Calculations on amorphous Ge21Te79 with r²SCAN+rVV10 (remark: a learned potential made the glass; this method failed its lab check; its conductivities tend to be low) yield a Allen-Feldman thermal conductivity (100 K) of 0.122 W/(m K), a Allen-Feldman thermal conductivity (150 K) of 0.126 W/(m K), a Allen-Feldman thermal conductivity (200 K) of 0.128 W/(m K), a Allen-Feldman thermal conductivity (250 K) of 0.128 W/(m K), a Allen-Feldman thermal conductivity (400 K) of 0.129 W/(m K) and a Allen-Feldman thermal conductivity (500 K) of 0.129 W/(m K). Calculations on melt-quenched amorphous Si₀.₉Al₀.₁O₀.₁₃N₁.₂₁ with r²SCAN+rVV10 (remark: a learned potential made the glass; this method failed its lab check; its conductivities tend to be low) yield a Allen-Feldman thermal conductivity (600 K) of 1.81 W/(m K). With r²SCAN+rVV10, we obtain for melt-quenched amorphous Al₀.₇Si₀.₃O₁.₁N₀.₃₇ (remark: a learned potential made the glass; this method failed its lab check; its conductivities tend to be low) a Allen-Feldman thermal conductivity (600 K) of 1.63 W/(m K). With r²SCAN+rVV10, we obtain for melt-quenched amorphous Si₄₈Te₂₃Se₂₉ (at.%) (remark: a learned potential made the glass; this method failed its lab check; its conductivities tend to be low) a Allen-Feldman thermal conductivity (600 K) of 0.167 W/(m K). With r²SCAN+rVV10, we obtain for melt-quenched amorphous SnO₂–Ga₂O₃–ZnO (70.8 mol% SnO₂, 12.4 mol% Ga₂O₃, 16.9 mol% ZnO) (remark: a learned potential made the glass; this method failed its lab check; its conductivities tend to be low) a Allen-Feldman thermal conductivity (600 K) of 0.952 W/(m K). With r²SCAN+rVV10, we obtain for amorphous Hf68Lu32 oxynitride with 50% N (remark: a learned potential made the glass; this method failed its lab check; its conductivities tend to be low) a Allen-Feldman thermal conductivity (100 K) of 0.393 W/(m K), a Allen-Feldman thermal conductivity (150 K) of 0.518 W/(m K), a Allen-Feldman thermal conductivity (200 K) of 0.615 W/(m K), a Allen-Feldman thermal conductivity (250 K) of 0.686 W/(m K), a Allen-Feldman thermal conductivity (400 K) of 0.802 W/(m K) and a Allen-Feldman thermal conductivity (500 K) of 0.838 W/(m K). With r²SCAN+rVV10, we obtain for melt-quenched amorphous HfO₂–ZrO₂–TiO₂ (55 mol% HfO₂, 26 mol% ZrO₂, 19 mol% TiO₂) (remark: a learned potential made the glass; this method failed its lab check; its conductivities tend to be low) a Allen-Feldman thermal conductivity (600 K) of 1.07 W/(m K). Calculations on melt-quenched amorphous Ga₂O₃–SnO₂–ZnO (21.2 mol% Ga₂O₃, 40 mol% SnO₂, 38.8 mol% ZnO) with r²SCAN+rVV10 (remark: a learned potential made the glass; this method failed its lab check; its conductivities tend to be low) yield a Allen-Feldman thermal conductivity (100 K) of 0.446 W/(m K), a Allen-Feldman thermal conductivity (150 K) of 0.592 W/(m K), a Allen-Feldman thermal conductivity (200 K) of 0.692 W/(m K), a Allen-Feldman thermal conductivity (250 K) of 0.760 W/(m K), a Allen-Feldman thermal conductivity (400 K) of 0.867 W/(m K) and a Allen-Feldman thermal conductivity (500 K) of 0.900 W/(m K). With r²SCAN+rVV10, we obtain for melt-quenched amorphous TiO₂–Al₂O₃ (84.4 mol% TiO₂, 15.6 mol% Al₂O₃) (remark: a learned potential made the glass; this method failed its lab check; its conductivities tend to be low) a Allen-Feldman thermal conductivity (100 K) of 0.544 W/(m K), a Allen-Feldman thermal conductivity (150 K) of 0.826 W/(m K), a Allen-Feldman thermal conductivity (200 K) of 1.04 W/(m K), a Allen-Feldman thermal conductivity (250 K) of 1.19 W/(m K), a Allen-Feldman thermal conductivity (400 K) of 1.43 W/(m K) and a Allen-Feldman thermal conductivity (500 K) of 1.51 W/(m K). Calculations on amorphous Ge44Te50Se6 with r²SCAN+rVV10 (remark: a learned potential made the glass; this method failed its lab check; its conductivities tend to be low) yield a Allen-Feldman thermal conductivity (100 K) of 0.150 W/(m K), a Allen-Feldman thermal conductivity (150 K) of 0.156 W/(m K), a Allen-Feldman thermal conductivity (200 K) of 0.159 W/(m K), a Allen-Feldman thermal conductivity (250 K) of 0.160 W/(m K), a Allen-Feldman thermal conductivity (400 K) of 0.162 W/(m K) and a Allen-Feldman thermal conductivity (500 K) of 0.162 W/(m K). Calculations on melt-quenched amorphous ZnO–Al₂O₃ (75 mol% ZnO, 25 mol% Al₂O₃) with r²SCAN+rVV10 (remark: a learned potential made the glass; this method failed its lab check; its conductivities tend to be low) yield a Allen-Feldman thermal conductivity (100 K) of 0.442 W/(m K), a Allen-Feldman thermal conductivity (150 K) of 0.597 W/(m K), a Allen-Feldman thermal conductivity (200 K) of 0.706 W/(m K), a Allen-Feldman thermal conductivity (250 K) of 0.782 W/(m K), a Allen-Feldman thermal conductivity (400 K) of 0.906 W/(m K) and a Allen-Feldman thermal conductivity (500 K) of 0.946 W/(m K). With r²SCAN+rVV10, we obtain for melt-quenched amorphous Si₄₆Te₃₁S₂₃ (at.%) (remark: a learned potential made the glass; this method failed its lab check; its conductivities tend to be low) a Allen-Feldman thermal conductivity (600 K) of 0.181 W/(m K). With r²SCAN+rVV10, we obtain for amorphous Sn38Ga32In30 oxide (remark: a learned potential made the glass; this method failed its lab check; its conductivities tend to be low) a Allen-Feldman thermal conductivity (100 K) of 0.447 W/(m K), a Allen-Feldman thermal conductivity (150 K) of 0.594 W/(m K), a Allen-Feldman thermal conductivity (200 K) of 0.696 W/(m K), a Allen-Feldman thermal conductivity (250 K) of 0.767 W/(m K), a Allen-Feldman thermal conductivity (400 K) of 0.879 W/(m K) and a Allen-Feldman thermal conductivity (500 K) of 0.913 W/(m K). Calculations on melt-quenched amorphous ZrO₂–Y₂O₃ (71 mol% ZrO₂, 29 mol% Y₂O₃) with r²SCAN+rVV10 (remark: a learned potential made the glass; this method failed its lab check; its conductivities tend to be low) yield a Allen-Feldman thermal conductivity (100 K) of 0.489 W/(m K), a Allen-Feldman thermal conductivity (150 K) of 0.686 W/(m K), a Allen-Feldman thermal conductivity (200 K) of 0.822 W/(m K), a Allen-Feldman thermal conductivity (250 K) of 0.913 W/(m K), a Allen-Feldman thermal conductivity (400 K) of 1.05 W/(m K) and a Allen-Feldman thermal conductivity (500 K) of 1.09 W/(m K). Calculations on melt-quenched amorphous ZnO–WO₃–GeO₂ (68 mol% ZnO, 20 mol% WO₃, 12 mol% GeO₂) with r²SCAN+rVV10 (remark: a learned potential made the glass; this method failed its lab check; its conductivities tend to be low) yield a Allen-Feldman thermal conductivity (600 K) of 0.699 W/(m K). With r²SCAN+rVV10, we obtain for melt-quenched amorphous TiO₂–PbO (88 mol% TiO₂, 12 mol% PbO) (remark: a learned potential made the glass; this method failed its lab check; its conductivities tend to be low) a Allen-Feldman thermal conductivity (100 K) of 0.451 W/(m K), a Allen-Feldman thermal conductivity (150 K) of 0.667 W/(m K), a Allen-Feldman thermal conductivity (200 K) of 0.824 W/(m K), a Allen-Feldman thermal conductivity (250 K) of 0.937 W/(m K), a Allen-Feldman thermal conductivity (400 K) of 1.12 W/(m K) and a Allen-Feldman thermal conductivity (500 K) of 1.18 W/(m K). Calculations on amorphous Ge48S47Se5 with r²SCAN+rVV10 (remark: a learned potential made the glass; this method failed its lab check; its conductivities tend to be low) yield a Allen-Feldman thermal conductivity (600 K) of 0.253 W/(m K). With r²SCAN+rVV10, we obtain for amorphous Ti58Nb23Bi14Si5 oxide (remark: a learned potential made the glass; this method failed its lab check; its conductivities tend to be low) a Allen-Feldman thermal conductivity (100 K) of 0.429 W/(m K), a Allen-Feldman thermal conductivity (150 K) of 0.618 W/(m K), a Allen-Feldman thermal conductivity (200 K) of 0.757 W/(m K), a Allen-Feldman thermal conductivity (250 K) of 0.857 W/(m K), a Allen-Feldman thermal conductivity (400 K) of 1.02 W/(m K) and a Allen-Feldman thermal conductivity (500 K) of 1.08 W/(m K). Calculations on amorphous Al87Ti13 oxide with r²SCAN+rVV10 (remark: a learned potential made the glass; this method failed its lab check; its conductivities tend to be low) yield a Allen-Feldman thermal conductivity (600 K) of 1.83 W/(m K). Calculations on amorphous C95H5 at 3.457 g/cm³ with r²SCAN+rVV10 (remark: a learned potential made the glass; the glass is under strong stress; this method failed its lab check; its conductivities tend to be low) yield a Allen-Feldman thermal conductivity (600 K) of 4.47 W/(m K). Calculations on amorphous C37Si32N31 at 2.604 g/cm³ with r²SCAN+rVV10 (remark: a learned potential made the glass; this method failed its lab check; its conductivities tend to be low) yield a Allen-Feldman thermal conductivity (600 K) of 1.52 W/(m K). Calculations on melt-quenched amorphous ZnO–Ga₂O₃–SiO₂ (64.2 mol% ZnO, 23.5 mol% Ga₂O₃, 12.3 mol% SiO₂) with r²SCAN+rVV10 (remark: a learned potential made the glass; this method failed its lab check; its conductivities tend to be low) yield a Allen-Feldman thermal conductivity (100 K) of 0.450 W/(m K), a Allen-Feldman thermal conductivity (150 K) of 0.576 W/(m K), a Allen-Feldman thermal conductivity (200 K) of 0.657 W/(m K), a Allen-Feldman thermal conductivity (250 K) of 0.711 W/(m K), a Allen-Feldman thermal conductivity (400 K) of 0.794 W/(m K) and a Allen-Feldman thermal conductivity (500 K) of 0.819 W/(m K). Calculations on melt-quenched amorphous C₅₃H₄₇ (1.715 g/cm3) with r²SCAN+rVV10 (remark: a learned potential made the glass; this method failed its lab check; its conductivities tend to be low) yield a Allen-Feldman thermal conductivity (100 K) of 0.323 W/(m K), a Allen-Feldman thermal conductivity (150 K) of 0.490 W/(m K), a Allen-Feldman thermal conductivity (200 K) of 0.628 W/(m K), a Allen-Feldman thermal conductivity (250 K) of 0.742 W/(m K), a Allen-Feldman thermal conductivity (400 K) of 0.976 W/(m K) and a Allen-Feldman thermal conductivity (500 K) of 1.07 W/(m K). With r²SCAN+rVV10, we obtain for melt-quenched amorphous SiO₂–Y₂O₃–P₂O₅ (79.5 mol% SiO₂, 13.9 mol% Y₂O₃, 6.6 mol% P₂O₅) (remark: a learned potential made the glass; this method failed its lab check; its conductivities tend to be low) a Allen-Feldman thermal conductivity (600 K) of 0.857 W/(m K).